Computed values

[DFT-HSE06] GaP, point defect Asᵢ, net charge -1 e (remark: from a small supercell, whose images affect the defect strongly): As–Ga distance (3rd nearest Ga atom) = 2.84 Å, k_stretch(As–Ga) for the 3rd nearest Ga = 1.7 eV/Å², As–P distance to the 2nd nearest P atom = 2.96 Å, bond-stretching force constant between arsenic and its 2nd closest phosphorus atom = 1.8 eV/Å²